Computed values

Compound & Symmetry & System & Functional & Result & experiment \\
\hline
hexagonal MgAl5 & P-6m2 & - & DFT-r2SCAN & lattice constant a 2.869 Å; lattice constant c 14.19 Å; density 2.614 g/cm³; mean distance to the nearest neighbour 2.842 Å & - \\
tetragonal ordered Hg0.5Zn0.5SnSb2 & I-4 & - & DFT-r2SCAN & lattice constant a 6.428 Å; lattice constant c 12.86 Å; density 6.191 g/cm³; mean distance to the nearest neighbour 2.722 Å; shortest distance from Hg to its first shell of neighbours 2.802 Å; longest distance from Hg to its first shell of neighbours 2.802 Å & - \\
rutile-type MgH2 & - & pressure: 1.5 GPa & DFT-r2SCAN & lattice constant a 4.424 Å; lattice constant c 2.973 Å; density 1.502 g/cm³; mean distance to the nearest neighbour 1.905 Å; shortest distance from Mg to its first shell of neighbours 1.905 Å; longest distance from Mg to its first shell of neighbours 1.925 Å & MgH2 (P42/mnm) at ambient pressure: density 1.45 g/cm³; MgH2 (α, rutile, P42/mnm) at ambient pressure: a = 4.501, c = 3.01 Å \\
trigonal In2GaAs2Sb & P3m1 & uniaxial strain ε = +1.6% along [0001] & DFT-r2SCAN & lattice constant a 4.308 Å; lattice constant c 10.82 Å; density 5.450 g/cm³; mean distance to the nearest neighbour 2.603 Å; shortest distance from Ga to its first shell of neighbours 2.479 Å; longest distance from Ga to its first shell of neighbours 2.593 Å & - \\
Hf3S3Se2Te & P3m1 & +1.5% biaxial strain in the (0001) plane & r²SCAN+D3(BJ) & lattice constant a 3.776 Å; lattice constant c 18.35 Å; density 6.722 g/cm³; mean distance to the nearest neighbour 2.632 Å; shortest distance from Se to its first shell of neighbours 2.672 Å; longest distance from Se to its first shell of neighbours 2.675 Å & - \\
monoclinic VMoSi3Ge & Cm & +4.5% (100) biaxial strain & DFT-r2SCAN & lattice constant a 8.438 Å; lattice constant b 3.344 Å; lattice constant c 6.679 Å; density 5.822 g/cm³; mean distance to the nearest neighbour 2.563 Å; shortest distance from V to its first shell of neighbours 2.582 Å & - \\
trigonal ordered Hf0.5Ti0.5SeTe & P-3m1 & uniaxial strain ε = +0.5% along [11-20] & r²SCAN+D3(BJ) & lattice constant a 3.752 Å; lattice constant c 12.73 Å; density 6.824 g/cm³; mean distance to the nearest neighbour 2.719 Å; shortest distance from Hf to its first shell of neighbours 2.842 Å; longest distance from Hf to its first shell of neighbours 2.845 Å & - \\
cubic Cs2LiAlCl6 & Fm-3m & pressure: 1 GPa & DFT-r2SCAN & lattice constant a 9.976 Å; density 3.429 g/cm³; mean distance to the nearest neighbour 2.613 Å & - \\
tetragonal ordered PbS0.25Se0.5Te0.25 & P4/mmm & +1% (001) biaxial strain & DFT-r2SCAN & lattice constant a 4.455 Å; lattice constant c 12.42 Å; density 7.726 g/cm³; mean distance to the nearest neighbour 3.036 Å; shortest distance from Te to its first shell of neighbours 3.150 Å; longest distance from Te to its first shell of neighbours 3.266 Å & - \\
monoclinic NbP2 & C2/m & uniaxial strain ε = +1.2% along [010] & DFT-r2SCAN & lattice constant a 8.866 Å; lattice constant b 3.335 Å; lattice constant c 7.541 Å; density 5.286 g/cm³; mean distance to the nearest neighbour 2.465 Å; shortest distance from P to its first shell of neighbours 2.197 Å & unstrained NbP2 (C2/m): density 5.392 g/cm³ (X-ray) \\
orthorhombic TaAu & Cmmm & - & DFT-PBEsol & lattice constant a 4.062 Å; lattice constant b 4.073 Å; lattice constant c 4.108 Å; density 18.47 g/cm³; mean distance to the nearest neighbour 2.876 Å; mean distance from Au to its 12 nearest neighbours 2.886 Å & - \\
monoclinic Pb2CdS2Se & Cm & +1% (001) biaxial strain & DFT-r2SCAN & lattice constant a 17.90 Å; lattice constant b 4.300 Å; lattice constant c 4.370 Å; density 6.822 g/cm³; mean distance to the nearest neighbour 2.679 Å; shortest distance from Pb to its first shell of neighbours 2.760 Å & - \\
Mg2SiO4 & Cmc21 & at 20 GPa & DFT-r2SCAN & lattice constant a 2.691 Å; lattice constant b 9.077 Å; lattice constant c 9.124 Å; density 4.194 g/cm³; mean distance to the nearest neighbour 1.805 Å; shortest distance from Si to its first shell of neighbours 1.681 Å & Mg2SiO4 (olivine, Pnma) at ambient pressure: density 3.217 g/cm³ \\
tetragonal ordered Ba0.5Ca0.5AgTeF & P4mm & - & DFT-r2SCAN & lattice constant a 4.338 Å; lattice constant c 9.790 Å; density 6.187 g/cm³; mean distance to the nearest neighbour 2.692 Å; shortest distance from F to its first shell of neighbours 2.436 Å; longest distance from F to its first shell of neighbours 2.665 Å & - \\
Hf2MoIn & P4/mmm & - & DFT-r2SCAN & lattice constant a 3.450 Å; lattice constant c 6.709 Å; density 11.81 g/cm³; mean distance to the nearest neighbour 2.914 Å & - \\
orthorhombic BaCaCdS3 & Cmcm & - & DFT-r2SCAN & lattice constant a 4.216 Å; lattice constant b 13.94 Å; lattice constant c 10.64 Å; density 4.098 g/cm³; mean distance to the nearest neighbour 2.685 Å & - \\